DFT results

r2SCAN+rVV10 predicts that Fr2LiYbCl6 (space group Fm-3m) has an ytterbium 5d occupation number per atom of 1.9, an ytterbium 4f occupation number per atom of 13.1, an occupied Yb 4f band center relative to the valence band maximum of -1.52 eV, a chlorine 3p occupation number per atom of 5.6 and an occupied Cl 3p band center relative to the valence band maximum of -1.14 eV.

DFT-r2SCAN gives Sn₄PdRh₃Ca₂ (space group No. 115) a rhodium 4d occupation number per atom of 8.6, a Rh 4d-band center vs. E_F (occupied states) of -2.41 eV, a palladium 4d occupation number per atom of 9.4, a Pd 4d-band center vs. E_F (occupied states) of -3.48 eV, a tin 5s occupation number per atom of 1.4 and a Sn 5s-band center vs. E_F (occupied states) of -7.88 eV.

DFT-r2SCAN predicts that GaMgCsF₆ (space group No. 74) has a cesium 5p occupation number per atom of 5.9, an occupied Cs 5p band center relative to the valence band maximum of -4.52 eV, a gallium 4s occupation number per atom of 0.4, an occupied Ga 4s band center relative to the valence band maximum of -5.42 eV, a gallium 4p occupation number per atom of 0.6 and an occupied Ga 4p band center relative to the valence band maximum of -3.40 eV.

r2SCAN+U gives MnCu₂Ac₃O₉ (space group No. 164) a copper 3d occupation number per atom of 9.0, an occupied Cu 3d band center relative to the valence band maximum of -4.39 eV, a manganese 3d occupation number per atom of 4.8, an occupied Mn 3d band center relative to the valence band maximum of -4.21 eV, an actinium 6d occupation number per atom of 1.0 and an occupied Ac 6d band center relative to the valence band maximum of -3.19 eV.

DFT-r2SCAN gives RuGaO₄ (space group No. 14) an oxygen 2p occupation number per atom of 4.8 and an occupied O 2p band center relative to the valence band maximum of -3.45 eV.

r2SCAN+rVV10 gives ScTe3 (space group P21/m) a scandium 3d occupation number per atom of 1.8, a Sc 3d-band center vs. E_F (occupied states) of -1.84 eV, a tellurium 5s occupation number per atom of 1.9, a Te 5s-band center vs. E_F (occupied states) of -10.88 eV, a tellurium 5p occupation number per atom of 4.3 and a Te 5p-band center vs. E_F (occupied states) of -2.46 eV.

DFT-r2SCAN predicts that TaHf₂Si₂ (space group No. 127) has a hafnium 5d occupation number per atom of 3.2, a Hf 5d-band center vs. E_F (occupied states) of -2.44 eV, a tantalum 5d occupation number per atom of 4.1, a Ta 5d-band center vs. E_F (occupied states) of -1.80 eV, a silicon 3p occupation number per atom of 2.9 and a Si 3p-band center vs. E_F (occupied states) of -3.56 eV.

DFT-r2SCAN gives Cr₃GaN₂ (space group No. 63) a gallium 4s occupation number per atom of 1.1, a Ga 4s-band center vs. E_F (occupied states) of -7.13 eV, a gallium 4p occupation number per atom of 2.3, a Ga 4p-band center vs. E_F (occupied states) of -4.02 eV, a chromium 3d occupation number per atom of 4.6 and a Cr 3d-band center vs. E_F (occupied states) of -3.17 eV.

DFT-r2SCAN gives Sn₃PtPd₂La₃ (space group No. 189) a lanthanum 5d occupation number per atom of 2.1, a La 5d-band center vs. E_F (occupied states) of -2.62 eV, a lanthanum 4f occupation number per atom of 0.2, a La 4f-band center vs. E_F (occupied states) of -2.16 eV, a palladium 4d occupation number per atom of 9.2 and a Pd 4d-band center vs. E_F (occupied states) of -3.55 eV.

DFT-r2SCAN gives Zr₂ScSb (space group No. 63) an antimony 5p occupation number per atom of 4.0 and a Sb 5p-band center vs. E_F (occupied states) of -3.38 eV.

r2SCAN+rVV10 gives BiInSr (space group No. 156) a bismuth 6p occupation number per atom of 3.9 and an occupied Bi 6p band center relative to the valence band maximum of -2.70 eV.

DFT-r2SCAN gives Pt₂Y₃Ge₄ (space group No. 12) a germanium 4p occupation number per atom of 3.0 and a Ge 4p-band center vs. E_F (occupied states) of -3.24 eV.

r2SCAN+U predicts that nickel tungstate (space group No. 14) has a nickel 3d occupation number per atom of 8.2, an occupied Ni 3d band center relative to the valence band maximum of -2.59 eV, a tungsten 5d occupation number per atom of 3.0, an occupied W 5d band center relative to the valence band maximum of -4.92 eV, an oxygen 2p occupation number per atom of 4.9 and an occupied O 2p band center relative to the valence band maximum of -3.28 eV.

r2SCAN+rVV10 predicts that C₂₂H₃₆N₄O₁₂ (space group No. 2) has a carbon 2p occupation number per atom of 2.7, an occupied C 2p band center relative to the valence band maximum of -5.05 eV, a hydrogen 1s occupation number per atom of 0.7, an occupied H 1s band center relative to the valence band maximum of -5.68 eV, an oxygen 2p occupation number per atom of 4.7 and an occupied O 2p band center relative to the valence band maximum of -2.79 eV.

DFT-r2SCAN predicts that Sn₂AuAg (space group No. 160) has a tin 5p occupation number per atom of 2.7 and a Sn 5p-band center vs. E_F (occupied states) of -3.27 eV.

DFT-r2SCAN predicts that ZrNiCuAl (space group F-43m) has an aluminum 3p occupation number per atom of 2.6 and an Al 3p-band center vs. E_F (occupied states) of -3.07 eV.